Calculated properties

parallel bilayer of InSe in AbbA AbbA stacking, at 1 GPa vertical pressure, sites listed from the bottom up, capitals for anions / DFT-LDA (remark: not checked against measurements) / energy (enthalpy) relative to AbbA BccB stacking: 149.27 meV per unit cell / d_int (distance between the layers' facing atomic planes): 3.508 Å